Computed values

transition-state theory on optB88-vdW//r2SCAN+rVV10 (no better than guessing on published processes) run on bare Mo(110) against ZrO₂(1̄11) (monoclinic, hydroxylated, 4.5 bridging OH per nm²), initial uptake of MoO2Br2 with no inhibitor, 10 Pa precursor partial pressure (remark: r2SCAN+rVV10 missed its lab check on sticking probabilities; first steps on ideal surfaces, not a film's selectivity; this approach missed its lab check on selectivity; uptake on Mo(110) may be too high; uptake on ZrO2 may be too high) finished: log10 of the ratio of the uptake rate on Mo(110) to that on ZrO₂ at 250 °C = 0.0, log10 of the ratio of the uptake rate on Mo(110) to that on ZrO₂ at 400 °C = 0.0, log10 of the ratio of the uptake rate on Mo(110) to that on ZrO₂ at 550 °C = 0.0